| compound | case | theory | remark | change in work function on coating (the step in the vacuum level, with no band bending) [eV] |
|---|---|---|---|---|
| Si(111), with one H on each top Si atom | ordered monolayer of the alkene C9H10 (Si-H* + R-CH=CH2 → Si-CH2CH2R*, R = benzyl), 5.21 molecules per nm², 2 per cell | optB88-vdW on rev-vdW-DF2 geometries | this kind of calculation missed its lab check; such changes were mostly too negative | -0.76 |